| Crystal | System | Method | Remark | Integrated IR absorption intensity per cell, polarised along the surface normal [km/mol] |
|---|---|---|---|---|
| Si(111), with one CH3 on each top Si atom | band of the symmetric C-H stretch of CH3 bonded to Si (9 modes per cell), 1.2 nm² cell | r2SCAN+rVV10 | not checked against measurements; this method's intensities are noisy on Si and Ge, and weak ones by twofold or more | 42 |
| amorphous SiO2 with 4.1 OH per nm² | band of the rock of CH3 bonded to N (the 3rd highest in wavenumber of 4 such; one mode per cell) at the reacting site before the step O-H* + O-SiMe2(NMe2)* → (O)2SiMe2* + HNMe2 (earlier: SiMe2(NMe2)2 binds at O-H and loses NMe2 as HNMe2), 1.5 nm² cell | r2SCAN+rVV10 | not checked against measurements; one small patch, and a learned potential made the glass | 6.0 |